DFT results

According to rev-vdW-DF2, monoclinic NaBa<sub>2</sub>Cu<sub>3</sub>S<sub>5</sub> (C2/m) has a ΔE<sub>f</sub> of -1.1 eV atom⁻¹.
According to AM05, tetragonal TmAu<sub>2</sub> (I4/mmm) has a ΔE<sub>f</sub> of -0.9 eV atom⁻¹.